Calculated properties

Q: What does the Bethe-Salpeter equation (on r2SCAN's bands) give for monoclinic ZrCl4 (P2/c)?
A: The total oscillator strength of the first bright excitonic transition is 0.35 per nm³, the ΔE_ST is 236.5 meV, the polarization-maximized oscillator strength of the lowest bright excitonic transition is 1.1 per nm³, the lowest singlet exciton binding energy from the Bethe–Salpeter equation is 1.848 eV and the splitting between the lowest singlet exciton and the first bright exciton is 604 meV.

Q: What does DFT-r2SCAN give for monoclinic C2HN3 (Cc)?
A: The net magnetic moment μ is 0.0 μB/atom.

Q: What does DFT-r2SCAN give for tetragonal BaAgO2 (P42/mmc) (no spin)?
A: The ΔE_f is -1.6 eV/atom.

Q: What does r2SCAN+D4 give for trigonal PtTeSe (P3m1)?
A: The V/N is 23 Å³ per atom.